At the r2SCAN level, Ga5P3Te2S [Pmm2] (at 300 K) shows a lattice thermal conductivity of 13 W/(m K), an isotopically pure lattice thermal conductivity of 13 W/(m K), a lattice thermal conductivity in 100 nm grains of 5.6 W/(m K), a lattice thermal diffusivity of 7.9 mm²/s, an isochoric heat capacity of 1.59 MJ/(m³ K) and a heat capacity weighted anharmonic linewidth percent of frequency of 0.71.

At the r2SCAN level, La2MgPdO6 [P2_1/c, #14] (for T = 300 K) shows a lattice thermal conductivity (a) of 5.0 W/(m K), a lattice thermal conductivity (b) of 4.1 W/(m K) and a lattice thermal conductivity (c) of 5.0 W/(m K).

At the r2SCAN level, EuSbO4 [P21/c] (remark: without LO-TO splitting) shows a top optical phonon of 766 cm⁻¹.

According to r2SCAN+rVV10, CsTmS2 [R-3m, #166] (for T = 600 K) has a lattice thermal conductivity (a) of 2.1 W/(m K), a lattice thermal conductivity (b) of 2.1 W/(m K) and a lattice thermal conductivity (c) of 1.4 W/(m K).